DFT results

| Formula | Case | Functional | Remark | Result |
|---|---|---|---|---|
| 1,2,4-triazole adsorbed on bare TiN(100) | undissociated, 0.86 molecules/nm² | rev-vdW-DF2 | - | shortest bond from adsorbate N to surface Ti 2.25 Å |
| trimethyl(pyrrolidino)silane adsorbed on hydroxylated anatase TiO2(001), with 4.7 terminal OH per nm² | undissociated, 0.78 molecules/nm² | r²SCAN+rVV10 | the real surface's reconstruction is left out; at best metastable, as a reacted form is lower in r2SCAN+rVV10 | shortest bond from adsorbate N to surface Ti 2.42 Å; largest change in Si–N bond distance upon adsorption 0.088 Å; largest change in C–N bond distance upon adsorption 0.048 Å; largest change in Si–C bond distance upon adsorption -0.014 Å |